{"compound": "monoclinic HfO2", "space_group": "P21/c", "system": "Ba atom occupying a Hf lattice site complexed with an interstitial Cu atom (Ba_Hf–Cu_i), charge state 0, total spin 1/2, approximate point group C1", "method": "r2SCAN on HSE06 geometries", "total barium spin population [electrons]": 0.00, "total copper spin population [electrons]": 0.56, "total hafnium spin population [electrons]": -0.01, "total oxygen spin population [electrons]": 0.45}